Calculated properties

Q: What does PBEsol give for Sc2InGaO6 [No. 146]?
A: The theoretical largest energy gap near the Fermi level is 3.718 eV and the theoretical occupied-unoccupied gap is 3.718 eV.

Task: estimate the PBEsol result for the (001) face of MnP-type NiSi (11.0 Å thick).
Answer: mean NN distance 2.260 Å, height difference between the highest and lowest nuclei in the film 9.571 Å and shortest interatomic contact 2.223 Å

Q: What does PBEsol give for L12 TaCo3 [Pm-3m]?
A: The average DOS within approximately ±0.2 eV of the Fermi level is 0.978 states/eV per atom and the ⟨vF⟩ is 2.592 10⁵ m/s.

Task: estimate the LDA result for the (110) face of chalcopyrite ZnGeAs2 (4.0 Å thick).
Answer: ionization energy 5.54 eV

Task: estimate the revPBE result for a neutral Al interstitial in MgAl2S2Se2 [I41md] (28-atom cell, from the pure elements) (remark: doubtful: it includes the strain energy of another functional's geometry).
Answer: E_form 3.23 eV

Task: estimate the optB88-vdW result for the (11-20) face of CsSbF6 [No. 148] (11.3 Å thick).
Answer: theoretical VBM–CBM gap 4.26 eV

Task: estimate the PBE+D3(BJ) result for Sn2GeSi [No. 160] (remark: doubtful: it includes the strain energy of another functional's geometry).
Answer: E_form 0.19 eV/atom

Task: estimate the HSE06@PBE result for a nanosheet of H2P2ZrO6 [No. 164] (1-layer).
Answer: ionization energy 7.89 eV